SiO2/4H-SiC(11-20), Si atom (bonded to 2 O at 1.64 to 1.66 Å, 1 C at 1.97 Å and 1 Si at 2.52 Å; 1.3 Å from the defect's centre; 0.8 Å into the amorphous SiO2 from the interface) at an O vacancy with added H (charge -1; 0.8 Å into the amorphous SiO2 from the interface) in a stack
functional: HSE06 hybrid DFT
remark: one small model of the interface; its carriers may lie in a trap of the stack's own; the passivant doesn't stay bonded at the defect
ground-state intrinsic atomic orbital (IAO) charge on the silicon atom: 1.23 e

HfO2/nitrided SiO2 on Si(001), Si atom (bonded to 1 F at 1.60 Å, 1 O at 1.64 Å and 2 Si at 2.35 Å; bonded to the added F; 0.5 Å into the Si from the Si/SiO2 interface at the channel's lower face) at a Si dangling bond (backed by two Si and one O) with added F (charge 0; 0.2 Å into the amorphous SiO2 from the Si/SiO2 interface at the channel's lower face) in a stack
functional: HSE06 hybrid DFT
remark: one small model of the interface
ground-state intrinsic atomic orbital (IAO) charge on the silicon atom: 1.15 e